Crystal & Case & Method & Remark & Stable charge state at the VBM of amorphous InGa$_3$Zn$_2$O$_8$ [e] & Equilibrium charge state at E$_F$ = E$_C$ in a-InGa$_3$Zn$_2$O$_8$ [e] \\
\hline
oxygen interstitial close to the amorphous Al$_2$O$_3$/amorphous InGa$_3$Zn$_2$O$_8$ interface & 2.2 Å into amorphous InGa$_3$Zn$_2$O$_8$ from interface 1, bonded to 1 Al + 1 In + 1 Zn at charge +2 and to 2 Al + 1 Ga + 1 Zn at charge -2 & r2SCAN meta-GGA & one site in one model; shallow levels aren't counted; includes a wider rearrangement of the stack; the defect moves or rebonds away from this site; its depth differs with its charge & 1 & -2 \\
N on O's site near the interface of amorphous HfO2 on amorphous InGa3Zn2O8 & 1.1 Å into the amorphous HfO2 from interface 1, at a site bonded to 3 Hf & HISS & one site in one model; shallow levels aren't counted; includes a wider rearrangement of the stack; a more oxidized form may be more stable & 5 & -1 \\